1. SrGdCuSe3 (space group Pnma): r²SCAN+rVV10 modulus of elasticity in shear 29 GPa, Young's modulus (Y) 73 GPa
2. Hf2GeTe2 (space group P6_3/mmc): r²SCAN+D4 modulus of elasticity in shear 24 GPa, Young's modulus (Y) 60 GPa
3. Zn2Mo3O8 (space group P6_3mc): r²SCAN+rVV10 modulus of elasticity in shear 75 GPa, Young's modulus (Y) 200 GPa
4. Ti2Fe2Ru2AlSiH (space group Pmmm): DFT-r2SCAN modulus of elasticity in shear 135 GPa, Young's modulus (Y) 332 GPa
5. Li2PtGa (space group F-43m): DFT-r2SCAN modulus of elasticity in shear 36 GPa, Young's modulus (Y) 95 GPa
6. Ni6Ge3Sb (space group C2): DFT-r2SCAN modulus of elasticity in shear 63 GPa, Young's modulus (Y) 166 GPa
7. KPb5ScO12 (space group Cm): r²SCAN+rVV10 modulus of elasticity in shear 27 GPa, Young's modulus (Y) 71 GPa
8. Ti2Si3S (space group Cmcm): DFT-r2SCAN modulus of elasticity in shear 105 GPa, Young's modulus (Y) 251 GPa
9. Hg3Se2S (space group Cc): r²SCAN+rVV10 modulus of elasticity in shear 13 GPa, Young's modulus (Y) 35 GPa
10. Nd2Ge2O7 (space group Fd-3m): DFT-r2SCAN modulus of elasticity in shear 107 GPa, Young's modulus (Y) 273 GPa
11. RaZnAlSbTe2 (space group P222_1): r²SCAN+D4 modulus of elasticity in shear 23 GPa, Young's modulus (Y) 58 GPa
12. TaSe (space group R-3m): r²SCAN+rVV10 modulus of elasticity in shear 28 GPa, Young's modulus (Y) 72 GPa
13. CaMg15Ge16AsN31 (space group P1): DFT-r2SCAN modulus of elasticity in shear 85 GPa, Young's modulus (Y) 214 GPa
14. ZnRh2O4 spinel: DFT-r2SCAN modulus of elasticity in shear 63 GPa, Young's modulus (Y) 172 GPa
15. Pd5Au4Sn (space group Cmmm): DFT-PBEsol modulus of elasticity in shear 46 GPa, Young's modulus (Y) 129 GPa
16. Li2CaSn2Te4 (space group R-3m): DFT-r2SCAN modulus of elasticity in shear 21 GPa, Young's modulus (Y) 54 GPa
17. Tb6ScMg22 (space group R3m): DFT-r2SCAN modulus of elasticity in shear 22 GPa, Young's modulus (Y) 56 GPa
18. NaCr4Ru(CO)20(C2HNF2)3(CN)F2 (space group P1): r²SCAN+rVV10 modulus of elasticity in shear 5 GPa, Young's modulus (Y) 14 GPa
19. MnC4O5N (space group C2/c): r²SCAN+rVV10 modulus of elasticity in shear 4 GPa, Young's modulus (Y) 12 GPa
20. Rh4Pd2Be5 (space group I4mm): DFT-r2SCAN modulus of elasticity in shear 103 GPa, Young's modulus (Y) 267 GPa
21. Pd2AgAu3 (space group Amm2): DFT-r2SCAN modulus of elasticity in shear 38 GPa, Young's modulus (Y) 106 GPa
22. FeAsO4 (space group P3_121): r²SCAN+rVV10 modulus of elasticity in shear 14 GPa, Young's modulus (Y) 37 GPa
23. LiAlV4O8 (space group I-4): r²SCAN+U modulus of elasticity in shear 80 GPa, Young's modulus (Y) 207 GPa
24. Lu2MgNiO6 (space group P2_1/c): r²SCAN+U modulus of elasticity in shear 102 GPa, Young's modulus (Y) 259 GPa